We ran r²SCAN+D3(BJ)-ATM on orthorhombic TaTe<sub>5</sub> (tantalum telluride) [#63] and found that its DOS near E<sub>F</sub> (about ±0.4 eV) is 0.447 states/eV per atom.
When Zr2N2Te [Cmcm] is calculated with r²SCAN, the DOS near E<sub>F</sub> (about ±0.4 eV) is 0.094 states/eV per atom.
When A15 AuTa<sub>3</sub> is calculated with GGA-PBEsol, the DOS near E<sub>F</sub> (about ±0.4 eV) is 1.117 states/eV per atom.
When substitutional Si on the C site in hexagonal Zr<sub>3</sub>C<sub>2</sub>S [#194] (on 1 of 16 sublattice sites) is calculated with r²SCAN, the DOS near E<sub>F</sub> (about ±0.4 eV) is 0.218 states/eV per atom.
When monoclinic Au<sub>2</sub>SbF<sub>8</sub> [#12] is calculated with SCAN+rVV10, the DOS near E<sub>F</sub> (about ±0.4 eV) is 0.059 states/eV per atom.
When substitutional Sn on the Ti site (site 1 of 3) in trigonal Ti<sub>10</sub>Ga<sub>6</sub>N (titanium gallium nitride) [#162] (on 1 of 20 sublattice sites) is calculated with HSE, the DOS near E<sub>F</sub> (about ±0.4 eV) is 0.594 states/eV per atom.
We ran r²SCAN+rVV10 on cubic Co-Ga compound Co<sub>7</sub>Ga [#225] and found that its DOS near E<sub>F</sub> (about ±0.4 eV) is 0.779 states/eV per atom, its spin polarisation in the vicinity of the Fermi level is -64.85 % and its maximum local spin moment is 1.916 μ_B.
We ran HSE on rhombohedral Ba-Ag-Ga compound Ba<sub>4</sub>Ag<sub>2</sub>Ga [#166] and found that its DOS near E<sub>F</sub> (about ±0.4 eV) is 0.656 states/eV per atom.
We ran HSE06+D3(BJ) on rhombohedral Bi<sub>3</sub>Se<sub>4</sub> (bismuth selenide) [#166] and found that its DOS near E<sub>F</sub> (about ±0.4 eV) is 0.307 states/eV per atom.
We ran r²SCAN on substitutional Y on the Sr site in hexagonal Ba<sub>3</sub>Sr<sub>2</sub>Sb<sub>3</sub> (barium strontium antimonide) [#193] (on 1 of 12 sublattice sites) and found that its DOS near E<sub>F</sub> (about ±0.4 eV) is 0.449 states/eV per atom.
When substitutional O on the P site (3-fold site) in hexagonal VNiP (vanadium nickel phosphide) [#189] (on 1 of 9 sublattice sites) is calculated with DFT-LDA, the DOS near E<sub>F</sub> (about ±0.4 eV) is 0.964 states/eV per atom.
When a neutral Zr vacancy in Hf3ZrN2 [C2/m] (36-atom cell) is calculated with r²SCAN, the DOS near E<sub>F</sub> (about ±0.4 eV) is 0.599 states/eV per atom.